We ran r2SCAN on r2SCAN+rVV10 geometries on the reaction Al-O + NH3 → Al-NH2 + H-O of one molecule with one Al-O bond in non-crystalline Zr2Al2O7 (for cleavage of one typical Al–O bond of length 1.78 Å, Al center bound to 5 O, departing O bound to 2 Al and 1 Zr, angles at O of 95° and 136° to the bond) (remark: the same calculation in r2SCAN+rVV10 missed its lab check on reaction energies; a learned potential made the glass; other bonds change too; the search is unsure in glasses with a metal; the attacked bond doesn't fully break; includes a lasting rearrangement of the glass) and found that its reaction energy (from the free gas and the empty glass, negative if favourable) is 1.75 eV.
When the reaction cyclo[CH2CH2CH2CHCH2CH2CHCH]* → cod* + H* on Si-terminated PtSi(011) (axes b < a < c) (cod: 1,5-cyclooctadiene) is calculated with RPBE//rev-vdW-DF2 (remark: not checked against measurements), the reaction energy (each species adsorbed separately) is -0.40 eV.
We ran HSE06-D3(BJ)//r2SCAN+rVV10 on the reaction H* + H* → H2(g) (recombinative desorption) at the two atoms of one dimer (Si-H and Si-H) on otherwise clean silicon (001)-2×1 surface with one carbon atom just beneath the site (2.36 nm² supercell) (remark: not checked against measurements) and found that its reaction energy (to the separated products) is 2.28 eV, its reaction energy (to the adsorbed products, before desorption) is 2.18 eV and its desorption energy of the gaseous product is 0.10 eV.
When the reaction O-H* + Hf(NMe2)4 → O-Hf(NMe2)3* + HNMe2 (Hf(NMe2)4 = tetrakis(dimethylamido)hafnium) at a full inhibitor layer of methoxytrimethylsilane (bound by SiMe3(OMe) + H* → SiC3H9* + CH4O; 2.5 per nm²) on amorphous HfO2 with 6.7 OH per nm² (1.19 nm² cell) is calculated with r2SCAN+rVV10 (remark: not checked against measurements; a surface atom is drawn up, over an unknown barrier; one patch of a glass that a learned potential made), the reaction energy (from the separated reactants to the adsorbed products) is -0.47 eV and the reaction energy (from the separated reactants to the separated products) is -0.03 eV.
When cyclo[CCCH(O)CHCH](ads) + O(ads) → cyclo[CCCCH(O)CH](ads) + OH(ads) on Ru(10-15) is calculated with optB88-vdW//rev-vdW-DF2 (remark: not checked against measurements), the reaction energy (each species adsorbed separately) is 0.51 eV.
When the elementary step CH2NH* → CH2* + NH* over silicon-terminated ZrSi2(021) indexed with c < a < b is calculated with RPBE//rev-vdW-DF2 (remark: not checked against measurements), the reaction energy (each species adsorbed separately) is -0.88 eV.
We ran r2SCAN+rVV10 on the reaction Si-O + HCl → Si-Cl + H-O of one molecule with one Si-O bond in fluorosilicate glass (SiOF) with 7 atomic percent fluorine (model composition Si36F8O68) (mean from a sample of 3 typical bonds) (remark: this method missed its lab check on reaction energies; the glass is a bond-switching model; at some sites the attacked bond doesn't fully break) and found that its reaction energy (from the free gas and the empty glass, negative if favourable) is 0.91 eV.
We ran rev-vdW-DF2 on the elementary step SiHOC(CF3)(CHC(CF3)(O))* → SiH* + hfac* over Rh(211) (hfac: hexafluoroacetylacetonate) (remark: not checked against measurements) and found that its reaction energy (each species adsorbed separately) is -0.48 eV.
We ran optB88-vdW//r2SCAN+rVV10 on the reaction MoCl5 → MoCl4* + Cl* at a full inhibitor layer of 1,2,4-triazole (bound by triazole → C2H3N3*; 2.6 per nm²), less one molecule per cell, on Mo(110) (clean surface) (surface cell area 1.54 nm²) (remark: not checked against measurements) and found that its reaction energy (from the separated reactants to the adsorbed products) is -6.70 eV.
We ran optB88-vdW//rev-vdW-DF2 on the reaction AlH(CH3)Cl* → Al(CH3)Cl* + H* on Al/Co-terminated CoAl(110) (remark: this method puts whole depositions too far uphill) and found that its reaction energy (each species adsorbed separately) is -0.11 eV.
We ran RPBE//r2SCAN+rVV10 on the reaction O-H* + O-SiMe2(NMe2)* → (O)2SiMe2* + HNMe2 (later ligand exchange; following O-H* + SiMe2(NMe2)2 → O-SiMe2(NMe2)* + HNMe2; the grafted Si is bonded to one O of the surface) on a-InGaZnO4 with 6.9 OH/nm² (1.16 nm² supercell) (remark: not checked against measurements; may be largely strain; one patch of a glass that a learned potential made; other bonds change too) and found that its reaction energy (to the separated products) is 0.29 eV, its reaction energy (to the adsorbed products, before desorption) is 1.14 eV and its desorption energy of the gaseous product is -0.85 eV.
We ran r2SCAN+rVV10//rev-vdW-DF2 on the reaction BHN(C(CH3)(NCH3))(CH3)* → BN(C(CH3)(NCH3))(CH3)* + H* on Ir(111) (remark: not checked against measurements) and found that its reaction energy (each species adsorbed separately) is -0.61 eV.
We ran ωB97M-V//r2SCAN+rVV10 with a CCSD(T) cluster correction on the etch step (*NH)2(*O)SiF + H(g) → (*NH)(*O)SiHF + *NH• (H• breaking the Si-N back bond, from the Si side; NH in place of two of the site's O neighbours) on α-cristobalite SiO2(101) with 4.9 single Si-OH groups per nm² (1.63 nm² supercell) (remark: not checked against measurements; the product is barely a minimum) and found that its reaction energy (from the separated reactants to the product) is 1.31 eV.
When the etch step (*Si)SiF3 + *Si-F → *Si-*Si + SiF4(g) (SiF4 leaving, with a neighbour's F; once the site has reacted with 2 F2) on (110) surface of silicon with every outermost atom terminated by a single fluorine atom (cell area 1.25 nm²) is calculated with HSE06-D3(BJ)//r2SCAN+rVV10 (remark: r2SCAN+rVV10 missed its lab check on desorption; may include the relief of strain in an etched pit), the reaction energy (to the separated products) is -0.88 eV and the desorption energy of the gaseous product is 0.27 eV.
When CHCHCHCCH(ads) → CHCHCH(ads) + CHC(ads) on mixed-terminated (Hf/N) HfN(100) is calculated with rev-vdW-DF2 (remark: not checked against measurements; the program warned about an electronic state), the reaction energy (each species adsorbed separately) is 0.44 eV.
We ran r2SCAN+rVV10//rev-vdW-DF2 on conversion of the ring species cyclo[CH(SiI)CHCHCHCH]* to cyclo[CH(Si)CHCHCHCH]* with release of I* onto Ni/Si-terminated NiSi(111) (remark: not checked against measurements) and found that its reaction energy (each species adsorbed separately) is -0.77 eV.
When the reaction CH3C(C)CH2* → CH3C(C)CH* + H* on Ni(111) is calculated with optB88-vdW//rev-vdW-DF2 (remark: not checked against measurements), the reaction energy (each species adsorbed separately) is -0.05 eV.
We ran RPBE//rev-vdW-DF2 on Mo(CO)6(ads) → Mo(CO)5(ads) + CO(ads) on Mo3Si(110) with Si termination (remark: this method puts whole depositions too far uphill; a bond is so stretched that an adsorbate may be little more than its pieces) and found that its reaction energy (each species adsorbed separately) is -1.06 eV.
We ran r2SCAN+rVV10//rev-vdW-DF2 on the reaction Cu(acac)* + H* → Cu* + Hacac* on Al-terminated θ-CuAl2(001) (Hacac: acetylacetone (enol), acac: acetylacetonate) (remark: this method puts whole depositions too far uphill; the surface itself rearranges) and found that its reaction energy (each species adsorbed separately) is 0.52 eV.
We ran ωB97M-V//r2SCAN+rVV10 on the reaction O-H* + SiMe(NMe2)3 → O-SiMe(NMe2)2* + HNMe2 (SiMe(NMe2)3 = tris(dimethylamino)(methyl)silane) on amorphous Al2O3 with 7.2 OH per nm² (1.11 nm² cell) (remark: not checked against measurements; one patch of a glass that a learned potential made; the slab has a lower form) and found that its reaction energy (from the separated reactants to the separated products) is -1.28 eV.
When the reaction O-H* + O-Zr(C5H5)(NMe2)2* → (O)2Zr(C5H5)(NMe2)* + HNMe2 (later ligand exchange; following O-H* + ZrCp(NMe2)3 → O-Zr(C5H5)(NMe2)2* + HNMe2; the grafted Zr is bonded to two O of the surface) on hydroxylated ZrO2 (monoclinic) (-111), 4.5 bridging OH/nm^2 (1.33 nm² supercell) is calculated with r2SCAN+rVV10 (remark: not checked against measurements; may be largely strain), the reaction energy (to the separated products) is 0.66 eV, the reaction energy (to the adsorbed products, before desorption) is 0.16 eV and the desorption energy of the gaseous product is 0.51 eV.
When *OCHC(O)O → *OC(O)CO + *H over Cu(111) is calculated with r2SCAN+rVV10//rev-vdW-DF2 (remark: not checked against measurements), the reaction energy (each species adsorbed separately) is 0.48 eV.
We ran rev-vdW-DF2//r2SCAN+rVV10 on the reaction Mo(CO)6 → Mo(CO)5* + CO* at a full inhibitor layer of trimethoxy(propyl)silane (bound by Si(nPr)(OMe)3 → SiC5H13O2* + CH2O* + ½ H2; 2.0 per nm²) on W(110) (clean surface) (surface cell area 1.48 nm²) (remark: not checked against measurements; other bonds change too; the inhibitors move aside, over an unknown barrier) and found that its reaction energy (from the separated reactants to the adsorbed products) is -1.22 eV.
We ran HSE06-D3(BJ)//r2SCAN+rVV10 on the reaction O-H* + Mo(NtBu)2(NMe2)2 → O-Mo(NtBu)(NHtBu)(NMe2)2* (Mo(NtBu)2(NMe2)2 = bis(tert-butylimido)bis(dimethylamido)molybdenum) on a-TiO2 (4.1 OH/nm²) (surface cell area 1.46 nm²) (remark: not checked against measurements; one patch of a glass that a learned potential made) and found that its reaction energy (from the separated reactants to the adsorbed products) is -2.34 eV.